{"compound": "TiSi2", "space_group": "#63", "system": "free-standing (001) nanofilm (thickness 1.78 nm), 10-atomic-layer-thick film", "method": "RPBE on rescaled r2SCAN geometries", "remark": "not checked against measurements", "excess energy over the bulk crystal (0 K) [eV/atom]": 0.141, "excess energy per nominal surface area (0 K) [J/m²]": 1.39}